DFT results

Q: What does SevenNet-0 (machine-learned potential) give for Ge4S7O (space group P1)?
A: The heat of formation is -0.43 eV/atom.

Task: estimate the r2SCAN result for PbGeO4 (space group P2_1/c, monoclinic).
Answer: ρ 8.966 g/cm³, mean NN distance 1.918 Å, a 5.059 Å, b-axis length 4.966 Å, unit cell dimension c 5.090 Å and β (conventional cell) 95.07 deg